First-principles data

Calculations on GeSb4Se7 in P-3m1 with r2SCAN+rVV10 (remark: doubtful: the gap is so narrow that the bands may be inverted) yield a hole eff. mass (directional harmonic avg.) of 0.170 m_e.
Calculations on Hf2PtSe6 in R-3 with r2SCAN+D3(BJ)+SOC yield a hole eff. mass (directional harmonic avg.) of 0.335 m_e.
Calculations on SrPtO3 in P6322 with AM05 yield a hole eff. mass (directional harmonic avg.) of 2.159 m_e.
With DFT-PBEsol, we obtain for LiScNiSi in F-43m a hole eff. mass (directional harmonic avg.) of 0.428 m_e, a GH of 81.78 GPa, an isotropic Young's modulus in the Voigt–Reuss–Hill (VRH) scheme of 199.9 GPa, an elastic stiffness coefficient c11 of 204.9 GPa and an elastic stiffness coefficient c12 of 77.40 GPa.
With TASK, we obtain for In2GaAl3P6 in P31m a hole eff. mass (directional harmonic avg.) of 0.373 m_e.
Calculations on Mg2ZnCd3Se4Te2 in Cm with HISS yield a hole eff. mass (directional harmonic avg.) of 0.418 m_e and a ΔE_mix vs. P3m1 MgZn2Se2Te and P3m1 MgCd2Se2Te of 7.196 meV per atom.
With r2SCAN+rVV10, we obtain for CaPb2Br2Cl4 in Cm (remark: doubtful) a hole eff. mass (directional harmonic avg.) of 1.650 m_e.
With r2SCAN+D3(BJ)-ATM, we obtain for magnesium antimonate in P-31m (remark: doubtful) a hole eff. mass (directional harmonic avg.) of 3.057 m_e.
With r2SCAN-L, we obtain for Sr3SSe2 in Immm a hole eff. mass (directional harmonic avg.) of 0.522 m_e.
Calculations on RbCrS2 in R3m with MS-PBEl yield a hole eff. mass (directional harmonic avg.) of 3.069 m_e and a maximum site-projected spin moment of 3.056 μ_B.
Calculations on AgAuCaGeTe4 in I-4 with GAM (remark: doubtful: the gap is so narrow that the bands may be inverted) yield a hole eff. mass (directional harmonic avg.) of 0.212 m_e.
With DFT-HSE06, we obtain for wolframite-type magnesium molybdate in P2/c (remark: doubtful) a hole eff. mass (directional harmonic avg.) of 2.304 m_e.
Calculations on NaAcPH in P4/nmm with DFT-r2SCAN yield a hole eff. mass (directional harmonic avg.) of 0.620 m_e.
With DFT-r2SCAN, we obtain for Li4H2O2BrCl in Pm (remark: doubtful) a hole eff. mass (directional harmonic avg.) of 0.701 m_e.
With DFT-PBEsol, we obtain for KCu3O2 in P2 (remark: doubtful) a hole eff. mass (directional harmonic avg.) of 2.138 m_e.
Calculations on SbCrF6 in R-3 with DFT-r2SCAN yield a hole eff. mass (directional harmonic avg.) of 3.628 m_e and a maximum site-projected spin moment of 2.561 μ_B.